Calculated properties

CCSD(T)//ωB97X-D3(BJ) predicts that the gas-phase dissociative ionization e⁻ + nPrCOOH → CH3CH2CH2CO + OH⁺ + 2 e⁻ (parent molecule: butyric acid) has a minimum energy thermochemically required for the reaction at 0 K of 17.55 eV.
optB88-vdW//rev-vdW-DF2 predicts that the reaction Ni(CO)4* → Ni(CO)3* + CO* on Al/Ni-terminated NiAl(110) precovered with 6.4 CO per nm² (0.94 nm² cell) (remark: the same calculation in rev-vdW-DF2 missed its lab check on clean surfaces' barriers; it binds differently on the clean surface) has a ΔΔE_TS (covered − clean, each vs. gas phase) of 0.33 eV.
r2SCAN+rVV10 predicts that a Cl atom (bonded to Al, and to Ir of the surface; one of 2 alike) of intact adsorbed AlCl3 on clean Ir(111) (coverage 0.98 per nm²) has a bond length d(Cl-Al) of 2.25 angstrom, a Cl(adsorbate)-Ir(surface) bond distance of 2.46 angstrom and a height relative to the topmost heavy atom of the surface before adsorption of 2.5 angstrom.
LAK + Boltzmann transport with a constant relaxation time predicts that B6K in Pm-3m (r2SCAN structure) (remark: the same calculation in r2SCAN missed its lab check on Hall coefficients for a constant mean free path) has an ordinary Hall coefficient R0 in the weak-field limit at 295 K (negative for electron-like carriers) of 3.15 ×10⁻¹⁰ m³/C.